DFT results

| Formula | Symmetry | System | Method | Computed E_gap [eV] | experiment |
|---|---|---|---|---|---|
| NaHS | R3m | - | rev-vdW-DF2 | 3.18 | - |
| YbCuAs | P63/mmc, #194 | - | HSE06 | 0.10 | - |
| La2Pt2I | P-6m2, #187 | - | r2SCANh | 0.00 | - |
| SbSeI | Pnma, #62 | - | DD-RSH-CAM with spin-orbit coupling | 1.93 | band gap 1.7 eV |
| KLi2PS4 | I-42m | - | DD-RSH-CAM | 4.64 | - |
| HgZn(SCN)4 | I-4 | - | DD-r2SCANH with spin-orbit coupling | 4.86 | - |
| Rb2KSc(BO3)2 | P-3m1, #164 | - | HSE06 | 4.78 | - |
| Cs2LiPS4 | Imm2, #44 | - | DD-r2SCANH with spin-orbit coupling | 5.18 | - |
| Th2O3Te | P4/nmm, #129 | - | HSE06 | 1.80 | - |
| Ca3Sn4Te7 | R-3m, #166 | - | HSE06 | 1.10 | - |
| Bi3SnO7 | P1, #1 | spin-unpolarized | r2SCAN+rVV10 | 1.87 | - |
| YH2Br | R-3m, #166 | - | HSE06 | 2.40 | - |
| ThTe | Fm-3m, #225 | - | r2SCAN | 0.00 | - |
| HgCrO4 | Cmcm | - | HSE06 | 2.70 | - |
| BaCaCl8 | C2/m, #12 | - | DD-RSH-CAM with spin-orbit coupling | 6.29 | - |
| Li3SbS3 | R3m | - | HSE06 | 3.45 | - |